First-principles data

## 180° polarization domain wall on (11$\bar{2}$0) in wurtzite-structure Al$_{0.917}$In$_{0.083}$N, armchair inversion domain wall, one random 240-site supercell
r2SCAN+rVV10 results
remark: not checked against measurements
wall energy: 290 mJ/m²
mean barrier for the wall to move one step, held flat: 315 mJ/m²

## 180° (11$\bar{2}$0) wall in R3c-structured LiTaO$_3$, Y-wall, c-plane biaxial strain -2%
HSE06 on r2SCAN+rVV10 geometries results
remark: not checked against measurements
wall energy: 82.3 mJ/m²
barrier for the whole wall to move one step: 27.2 mJ/m²

## 180° domain wall of (100) orientation in HfO$_2$ in its polar orthorhombic Pca2_1 structure, with the tetragonal pattern kept and the polar layers in register
r2SCAN meta-GGA results
remark: not checked against measurements
wall energy: 247.9 mJ/m²
barrier for the whole wall to move one step (with oxygen crossing the cation plane): 999.5 mJ/m²
change in polarization across the wall (with oxygen crossing the cation plane): 138.7 μC/cm²

## 180° domain wall of (100) orientation in ZrO$_2$ in its polar orthorhombic Pca2_1 structure, polar layers offset by ½ cell, tetragonal pattern unchanged, biaxial strain -2% in the plane normal to the polar axis
r2SCAN+rVV10 results
remark: not checked against measurements; the cell's two walls may interact
wall energy: 407.6 mJ/m²
barrier for the whole wall to move one step (with oxygen staying in its cation tetrahedron): 5.3 mJ/m²
field that removes the barrier for the whole wall to move at 0 K (with oxygen staying in its cation tetrahedron): 0.59 MV/cm

## 180° polarization domain wall on (11$\bar{2}$0) in wurtzite-structure GaP, armchair inversion domain wall, biaxial strain of +3% normal to the polar axis
r2SCAN+rVV10 results
remark: not checked against measurements
wall energy: 248.8 mJ/m²
barrier for the whole wall to move one step: 262.5 mJ/m²
field that removes the barrier for the whole wall to move at 0 K: 29 MV/cm
change in polarization across the wall: 179.7 μC/cm²

## the 180° domain wall on (100) in polar orthorhombic (Pca21) Hf0.5Zr0.5O2, with the tetragonal pattern reversed and the polar layers shifted by half a cell, cations ordered in planes that alternate along c
LDA on r2SCAN+rVV10 geometries results
remark: not checked against measurements; the cell's two walls differ
wall energy: 759.8 mJ/m²
barrier for the whole wall to move one step (with oxygen staying in its cation tetrahedron): 228.7 mJ/m²

## the 180° domain wall on (31-40) in wurtzite ZnS, an IDB* with a kink every 3½ cells, whose step moves those kinks, at +4% biaxial strain across the polar axis
LDA on r2SCAN+rVV10 geometries results
remark: not checked against measurements
wall energy: 140 mJ/m²
barrier for the whole wall to move one step: 55.4 mJ/m²

## 180° polarization domain wall on (11$\bar{2}$0) in wurtzite-structure GaN, armchair inversion domain wall, biaxial strain of +1% normal to the polar axis
r2SCAN+rVV10 results
remark: not checked against measurements
wall energy: 374.3 mJ/m²
barrier for the whole wall to move one step: 294.5 mJ/m²
field that removes the barrier for the whole wall to move at 0 K: 25 MV/cm
change in polarization across the wall: 260.7 μC/cm²